Calculated properties

PET-OMat-S (machine-learned potential) gives Sn3C2Ge (space group P63mc) a compression modulus of 75 GPa.
GGA-PBEsol gives the Ti-Pd-Zn compound Ti2PdZn (space group P4/mmm) a compression modulus of 147 GPa.